{"formula": "NbMoSe2Te2", "sg": "P3m1", "xc": "MACE-MPA-0 (machine-learned potential)", "remark": "doubtful: it includes the strain energy of another functional's geometry", "enthalpy of formation [eV/atom]": -0.52}
{"formula": "In5Sb4Bi", "sg": "R3m", "xc": "PET-OMAD-S+D3(BJ) (machine-learned potential)", "enthalpy of formation [eV/atom]": 0.04}